{"compound": "Ti2SiAs3", "space_group": "P-4m2", "method": "PBE", "total magnetic moment per atom [μB/atom]": 0.0}
{"compound": "Bi2YSe4Cl", "space_group": "C2/m", "method": "r2SCAN+rVV10", "total magnetic moment per atom [μB/atom]": 0.0}
{"compound": "Sn2NiAc", "space_group": "Cmcm", "method": "r²SCAN", "total magnetic moment per atom [μB/atom]": 0.0}
{"compound": "BeLiAs", "space_group": "P4/nmm", "method": "r²SCAN", "total magnetic moment per atom [μB/atom]": 0.0}
{"compound": "SnF2", "space_group": "Cmcm", "method": "rev-vdW-DF2", "total magnetic moment per atom [μB/atom]": 0.0}
{"compound": "Pt2RaO4", "space_group": "I4_1/a", "method": "r²SCAN", "total magnetic moment per atom [μB/atom]": 0.0}
{"compound": "GaCaF5", "space_group": "C2/c", "method": "HSE06+D3", "total magnetic moment per atom [μB/atom]": 0.0}
{"compound": "LaSi", "space_group": "Cmcm", "method": "r²SCAN", "total magnetic moment per atom [μB/atom]": 0.0}
{"compound": "AlNaCs2Cl6", "space_group": "Fm-3m", "method": "r2SCAN+U", "total magnetic moment per atom [μB/atom]": 0.0}
{"compound": "NbBa2SbO6", "space_group": "R3", "method": "r2SCAN+rVV10", "total magnetic moment per atom [μB/atom]": 0.0}
{"compound": "MgGeI4", "space_group": "P2_1/m", "method": "r2SCAN+rVV10", "total magnetic moment per atom [μB/atom]": 0.0}
{"compound": "Ca2Al3Si4", "space_group": "Cmc21", "method": "r²SCAN", "total magnetic moment per atom [μB/atom]": 0.0}
{"compound": "Cs2NaBi", "space_group": "P63/mmc", "method": "r2SCAN+rVV10", "total magnetic moment per atom [μB/atom]": 0.0}
{"compound": "BaH2SeI2", "space_group": "Pnma", "method": "r²SCAN", "total magnetic moment per atom [μB/atom]": 0.0}
{"compound": "TaH", "space_group": "P3_121", "method": "r²SCAN", "total magnetic moment per atom [μB/atom]": 0.0}
{"compound": "kyawthuite (BiSbO4)", "space_group": "C2/c", "method": "HSE06", "total magnetic moment per atom [μB/atom]": 0.0}